When randomly distributed Br_Cu substitutional defects in copper [Fm-3m] (N_defects/N_sites = 2.9/100, static ions, directional average) is calculated with r²SCAN + Kubo-Greenwood on PBEsol geometries, the residual resistivity is 22.0 μΩ cm and the residual resistivity per defect concentration is 7.6 μΩ cm per % of sites.
We ran PBEsol on the band of the antisymmetric C-H stretch of CH2 bonded to C and N (mixed with the C-H stretch of CH3 bonded to N; one mode per cell) at the reacting site before the step N-Hf(NH2)(NEtMe)2* + NH3 → N-Hf(NH2)2(NEtMe)* + HNEtMe (earlier: Hf(NEtMe)4 binds at N-H and loses NEtMe as HNEtMe, then NH3 replaces the grafted group's NEtMe with NH2, releasing HNEtMe) on β-Si3N4(0001) functionalized with NH2 at 6.0/nm² and NH at 6.0/nm² (slab model with a cell area of 1.5 nm²) (remark: such values missed their lab check in r2SCAN+rVV10) and found that its harmonic wavenumber is 2824 cm-1.
We ran r²SCAN on HSE06 geometries on a Bi_Zn center in zinc oxide (charge +2, spin 1/2, about C3v symmetry, nucleus: O with 3 Zn at 2.06 to 2.07 Å and 1 Bi at 2.11 Å, 3.38 Å from the atom with the most spin) and found that its quadrupole coupling eQVzz/h of ¹⁷O is -3.78 MHz and its net spin on the atom (in its Voronoi cell) is 0.147 electrons.
We ran r2SCAN on an O atom (bonded to 1 Ga and 3 Zn; 3.88 Å from the defect) at interstitial H (charge -1; as a hydroxyl; nearest metals Zn at 2.3 Å, Zn at 2.3 Å, Zn at 2.4 Å, Zn at 2.4 Å and Zn at 2.5 Å) in amorphous gallium-zinc oxide (1:5 Ga:Zn) (remark: such values missed their lab check; a learned potential made the glass; it may ionize in a larger cell; metals trap two of the electrons, and in HSE06 such forms are almost never as stable as charge +1; includes a lasting rearrangement of the glass) and found that its quadrupole coupling C_Q of ¹⁷O is -2.61 MHz and its field-gradient asymmetry η is 0.41.
We ran binary-encounter-Bethe (BEB) theory on G0W0 levels//ωB97X-D3(BJ) on gaseous Ga(CH2SiMe3)Cl2 (name: dichloro(trimethylsilylmethyl)gallium) (remark: not checked against measurements) and found that its electron energy at the peak of the ionization cross section is 70 eV.
When C2H4 adsorbed on amorphous HfO2 with 6.7 F per nm² (coverage 0.84 per nm², intact) is calculated with r²SCAN+rVV10 (remark: one small patch, and a learned potential made the glass; the surface is metastable, as it has a lower form), the net Bader charge on the adsorbate is 0.08 e and the vacuum level shift on adsorption is -0.32 eV.
We ran ωB97M-V//ωB97X-D3(BJ) on the gas-phase dissociation Cu(acac)(py)⁺ → Cu(acac)⁺ + pyridine (acac: acetylacetonato, py: pyridine) (remark: not checked against measurements; the double hybrid and the other functionals disagree) and found that its dissociation energy at 0 K is 2.72 eV.
We ran rev-vdW-DF2 on atomic O adsorbed on Mo(110) precovered with 1.1 PhMe per nm² (periodic surface cell of 1.75 square nanometres) (remark: this method missed its lab check on clean surfaces) and found that its formation energy (against H2O(g) and H2(g)) is -1.83 eV.
When the reaction SiCl4(g) + H* → SiCl3* + HCl(g) (exchange with a surface group; the two bonds swap partners) at a surface Sn atom next to Ge on Ge(001)-(2×1):H (2.56 nm² simulation cell) is calculated with ωB97M-V//r²SCAN+rVV10 (remark: not checked against measurements), the reaction energy (from the separated reactants to the separated products) is 0.23 eV.
We ran rev-vdW-DF2 on the reaction Si3H8* → SiH3SiH2* + SiH3* on Ni/Si-terminated NiSi(111) precovered with 0.6 iPr-dad per nm² (1.54 nm² cell, iPr-dad: 1,4-diisopropyl-1,4-diazabutadiene) (remark: this method missed its lab check on clean surfaces' barriers; an adsorbed state may be short-lived; a lower path, on which other bonds change too, may exist) and found that its activation barrier from the adsorbed reactant is 0.49 eV.
We ran DD-PBE0 on HSE06 geometries on Mo on Al's site in α-Al2O3 [R-3c] (charge -1, spin 1, about C3 symmetry, nucleus: Mo with 6 O at 2.10 to 2.12 Å, part of the defect and with the most spin) and found that its net spin on the atom (in its Voronoi cell) is 1.604 electrons.
We ran LAK on r²SCAN geometries on Si3Ge (space group P-4m2) in which Te replaces 0.694% of the Si atoms (2.5×10²⁰ cm⁻³) (ordered alloy, charge-neutral dopants repeated periodically, Si_2Ge_2-coordinated site, cell at the pristine-host r2SCAN lattice, site symmetry mm2 (C2v), spin-orbit omitted) (remark: not checked against measurements; another form is close in energy, and other methods may prefer it; its carriers are neither clearly free nor bound) and found that its theoretical change in the band gap on doping (between the host-like band edges) is -0.025 eV.